First-principles data

crystal; case; method; remark; mean length of the bonds involved in the stretch [Å]; axial component of the bond's Cartesian interatomic force constant [eV/Å²]; hydrogen-to-sulfur distance in the hydrogen bond [Å]
α-cristobalite SiO2(101) surface with 4.9 single silanol groups per nm²; band of the O-H stretch of hydrogen-bonded OH bonded to Si (one mode per cell) at the reacting site after the step O-HfBr3* + H2S → O-HfBr2(SH)* + HBr (earlier: HfBr4 binds at O-H and loses Br as HBr), A_cell = 1.6 nm²; r2SCAN+rVV10; the product may have lower forms; 0.980; 40.2; 2.23